DFT results

Task: estimate the r²SCAN+U result for FeO6Si2V (Pbca).
Answer: rigidity modulus 61 GPa and Young modulus 152 GPa

Task: estimate the r²SCAN+rVV10 result for Bi3Li8Rb4 (P-3m1).
Answer: area-averaged γ of the equilibrium crystal shape (ECS) 0.20 J m⁻², Wulff area fraction of the main facet family 50 %, ECS flatness 1.9, elongation of the equilibrium morphology 1 and formation energy of a 5 nm nanoparticle -0.400 eV per atom

Q: What does r²SCANh give for Al12CdO24Sn5 (Pm)?
A: The enthalpy of formation is -2.66 eV per atom.

Q: What does r²SCAN+rVV10 give for HfKN5Sc2Ta (R3m)?
A: The volume per atom is 12.3 Å³/atom.

Task: estimate the BEEF-vdW, on RPBE's structures result for AlCuPd2(112) (I4/mmm).
Answer: H adsorption energy (BEEF-vdW) -0.14 eV

Task: estimate the r2SCAN result for IO3Tl (R3m).
Answer: rigidity modulus 15 GPa and Young modulus 37 GPa

Q: What does HSEsol give for GaPSZn (Pca21)?
A: The enthalpy of formation is -0.71 eV per atom.

Task: estimate the r2SCAN result for ordered Ga0.25Al1.75O3 (R-3).
Answer: density ρ 4.33 g/cm^3, decomposition energy (negative if stable) 8 meV per atom and cohesion energy 6.25 eV per atom

Task: estimate the r²SCAN+rVV10 result for AuCs3I2 (Amm2) (remark: or more).
Answer: effective electron mass m_n* in the direction of largest mass 50 mₑ and hole effective mass in the heaviest direction 50 mₑ

Q: What does r2SCAN give for La2N3Ti(11-1) (C2/c)?
A: The WF is 2.55 eV.

Task: estimate the r2SCAN result for AgTe6Zr3 (P-31m).
Answer: enthalpy of formation -0.93 eV per atom

Q: What does r2SCAN give for AuHf4Te8 (P-3m1)?
A: The computed band gap is 0.00 eV.